compound  symmetry  system  functional  remark  result
cleavage of the Zr-N bond by aqueous F⁻ in the ZrF3-NHZr(OH)3 cluster model of an oxidized Zr nitride surface  -  3 further explicit waters, etchant at 1 mol/L, a path on which the metal first binds the new group  ωB97M-V/SMD//B3LYP-D4  this method missed its lab check; the metal has fewer neighbors than in many solids, so may react far more easily than its film; the metal may hold too few waters; ωB97M-V's barriers on metals are below measured ones; forms with a further bridge, which can be much lower, were left out  log10 of the Eyring rate constant per bond (s⁻¹) at 25 °C and 1 M etchant -0.6
magnesium monoxide  -  Tc-on-Mg substitution, charge 0, spin 1/2, about D4h symmetry, nucleus: Mg with 6 O at 2.09 to 2.12 Å, 2.99 Å from the atom with the most spin, mean of 4 alike  PBEsol on HSE06 geometries  -  ²⁵Mg quadrupolar coupling constant CQ 0.88 MHz; Voronoi atomic spin population ρ 0.005 electrons
surface-hydroxylated m-HfO2(-111) (2.3 OH_t and 2.3 OH_br per nm²)  -  C atom (in C8H19N2OW; bonded to N and 3 C; one of 2 alike) of the adsorbed product of the step O-W(NtBu)2(NMe2)* + H2O → O-W(NtBu)2(OH)* + HNMe2 (earlier: W(NtBu)2(NMe2)2 binds at O-H and loses NMe2 as HNMe2), coverage 0.76 per nm²  r2SCAN ΔSCF on r2SCAN+rVV10 geometries  not checked against measurements; the product may have lower forms  core-level C 1s binding-energy shift (relative to C bonded to N and 3 C in gaseous W(NtBu)2(NMe2)2) -0.03 eV; initial-state part of the C 1s shift (relative to C bonded to N and 3 C in gaseous W(NtBu)2(NMe2)2) 0.88 eV; final-state (screening) part of the C 1s shift (relative to C bonded to N and 3 C in gaseous W(NtBu)2(NMe2)2) -0.91 eV
RhAl  Pm-3m  I migration by the interstitial mechanism, under 1 bar of I2, as if the solution stayed dilute and no compound formed  RPBE + harmonic transition-state theory on rescaled r2SCAN geometries and vibrations  not checked against measurements; the small cell strains the interstitial, raising its energy; the small cell strains the saddle, raising its energy  log10 permeability in atoms/(m·s) at 100 °C -146.6; log10 permeability in atoms/(m·s) at 400 °C -73.6; log10 permeability in atoms/(m·s) at 800 °C -39.7